TiAu (space group P4/mmm), (101) slab, TiAu-terminated, with TiAu beneath
functional: r2SCAN meta-GGA
m_loc of the uppermost Ti sites: 1.06 μ_B

SrIrO4 (space group Pbcm), (001) surface, ending in half a plane of IrO over O
functional: r2SCAN meta-GGA
m_loc of the uppermost Ir sites: 0.24 μ_B
m_loc of the uppermost O sites: 0.03 μ_B

Ba2IrO4 (space group I4/mmm), (001) surface, ending in O over Ba
functional: r2SCAN meta-GGA
m_loc of the uppermost Ir sites: 0.35 μ_B

ScFe2Si2 (space group Pbcm), (100) surface, ending in Si over Fe
functional: r2SCAN meta-GGA
m_loc of the uppermost Fe sites: 2.50 μ_B

AgCuNi2F8 (space group Cmmm), (010) slab, F-terminated, with F and AgCuNi2F4 beneath
functional: r2SCAN meta-GGA
m_loc of the uppermost Ag sites: 0.25 μ_B
m_loc of the uppermost Cu sites: 0.74 μ_B
m_loc of the uppermost Ni sites: 1.71 μ_B

CaMn2As2 (space group P-3m1), (10-11) slab, Mn-terminated, with As beneath
functional: r2SCAN meta-GGA
m_loc of the uppermost Mn sites: 4.07 μ_B

TiIr (space group Pm-3m), (111) surface, ending in half a plane of Ir over Ti
functional: r2SCAN meta-GGA
m_loc of the uppermost Ir sites: 0.00 μ_B

La3MoO6 (space group R-3), (10-11) surface, ending in half a plane of Mo over O
functional: r2SCAN+U
m_loc of the uppermost Mo sites: 1.25 μ_B

NiPd2 (space group I4/mmm), (001) surface, ending in Pd over Ni
functional: r2SCAN meta-GGA
m_loc of the uppermost Pd sites: 0.30 μ_B
m_loc of the uppermost Ni sites: 1.11 μ_B

chromium arsenide (space group P63/mmc), (10-10) slab, As-terminated, with 2 Cr beneath
functional: r2SCAN meta-GGA
m_loc of the uppermost Cr sites: 2.96 μ_B

EuHg (space group Pm-3m), (110) slab, EuHg-terminated, with EuHg beneath
functional: r2SCAN meta-GGA
m_loc of the uppermost Eu sites: 7.00 μ_B

chromium antimony triselenide (space group Pnma), (001) slab, Se-terminated, with Sb beneath
functional: r2SCAN+rVV10
m_loc of the uppermost Cr sites: 2.96 μ_B

Fe2ScF9 (space group P-3m1), (01-11) surface, ending in half a plane of F over Fe2ScF6
functional: r2SCAN+U
m_loc of the uppermost Fe sites: 3.91 μ_B

monoclinic FeNbO4 (space group P2/c), (011) surface, ending in O over Fe
functional: r2SCAN+U
m_loc of the uppermost Fe sites: 3.76 μ_B

FeAlO(PO4) (space group P21/c), (001) slab, O-terminated, with half a layer of O and FeO2 beneath
functional: r2SCAN+U
m_loc of the uppermost Fe sites: 3.10 μ_B

Yb2Cr2C3 (space group C2/m), (001) slab, Yb-terminated, with C beneath
functional: r2SCAN meta-GGA
m_loc of the uppermost Cr sites: 0.54 μ_B

C20H28N8Na2NiO6 (space group P-1), (012) slab, terminated by N (out of NH), with H (out of 3 H), C (out of C2O), H (out of CNH), CN (out of C2NH2), H (out of CH), C (out of CH), CH2 (out of C2NH2), OH, CN (out of CNH), CO (out of C2O), 2 H (out of 3 H), Na, H (out of NH) and C beneath
functional: r2SCAN+rVV10
m_loc of the uppermost Ni sites: 1.64 μ_B

CaMn2P2 (space group I4/mmm), (001) slab, terminated by half a layer of Ca, with P beneath
functional: r2SCAN meta-GGA
m_loc of the uppermost Mn sites: 3.54 μ_B

2H-niobium diselenide, (0001) slab, Se-terminated, with Nb beneath
functional: r2SCAN+rVV10
m_loc of the uppermost Nb sites: 0.55 μ_B

barium manganese arsenide (space group I4/mmm), (103) slab, Mn-terminated, with As beneath
functional: r2SCAN meta-GGA
m_loc of the uppermost Mn sites: 4.07 μ_B

Sr3CaMnO6 (space group R-3c), (11-20) slab, terminated by 2 Sr, with 2 O beneath
functional: r2SCAN+U
m_loc of the uppermost Mn sites: 2.63 μ_B

Sr3V2O3S4 (space group P63), (12-30) slab, terminated by Sr (out of Sr2O), with O, S, O (out of OS), S (out of OS), VS, SrO (out of Sr2O) and S beneath
functional: r2SCAN meta-GGA
m_loc of the uppermost V sites: 0.00 μ_B

MgCoGe (space group P4/nmm), (100) surface, ending in MgCoGe over MgCoGe
functional: r2SCAN meta-GGA
m_loc of the uppermost Co sites: 1.33 μ_B

GdMoO4Cl (space group C2/m), (001) slab, Cl-terminated, with Gd, 2 O, O and Mo beneath
functional: r2SCAN meta-GGA
m_loc of the uppermost Gd sites: 6.85 μ_B

NiMoO4 (space group Cmcm), (110) surface, ending in O over Mo and 3 O
functional: r2SCAN+U
m_loc of the uppermost Ni sites: 1.65 μ_B

YIrO4 (space group P21/c), (10-1) slab, terminated by half a layer of O, with half a layer of O and O beneath
functional: r2SCAN meta-GGA
m_loc of the uppermost Ir sites: 0.51 μ_B

Heusler Pd2MnAl (space group Fm-3m), (110) surface, ending in Pd2MnAl over Pd2MnAl
functional: r2SCAN meta-GGA
m_loc of the uppermost Mn sites: 4.30 μ_B

YMn4Al8 (space group I4/mmm), (110) slab, terminated by half a layer of Mn, with 2 Al beneath
functional: r2SCAN meta-GGA
m_loc of the uppermost Mn sites: 3.87 μ_B

FeB2O4 (space group P-1), (010) slab, O-terminated, with B beneath
functional: r2SCAN+U
m_loc of the uppermost Fe sites: 3.39 μ_B

alpha-Sr2VO4, (001) slab, O-terminated, with Sr beneath
functional: r2SCAN meta-GGA
m_loc of the uppermost V sites: 0.78 μ_B

NiPS (space group P213), (210) slab, terminated by S (out of PS), with Ni, P (out of PS) and PS beneath
functional: r2SCAN meta-GGA
m_loc of the uppermost Ni sites: 0.01 μ_B

SrCo2(AsO4)2 (space group P-1), (001) slab, Sr-terminated, with 2 O beneath
functional: r2SCAN+U
m_loc of the uppermost Co sites: 2.51 μ_B